4H-silicon carbide (P63mc, #186), substitutional Pt on the Si site (Pt_Si), 4H polytype, charge 0, spin 1, on the hexagonal site of Si, about Cs symmetry, nucleus: C with 4 Si at 1.88 to 1.89 Å, 4.76 Å from the atom with the most spin by PBEsol on HSE06 geometries (remark: the ground state is unsure) -> isotropic ¹³C hyperfine coupling constant 7.90 MHz, dipolar ¹³C hyperfine coupling constant T (A∥ = a_iso + 2T) 1.36 MHz, integrated spin magnetization in the atom's Voronoi volume 0.027 electrons
C (Fd-3m), Au on C's site, charge -2, spin 1/2, about Cs symmetry, nucleus: C with 4 C at 1.49 to 1.57 Å, 1.49 Å from the atom with the most spin, mean of 2 alike by DD-PBE0 on HSE06 geometries -> isotropic ¹³C hyperfine coupling constant -16.5 MHz, dipolar ¹³C hyperfine coupling constant T (A∥ = a_iso + 2T) -0.49 MHz, integrated spin magnetization in the atom's Voronoi volume -0.001 electrons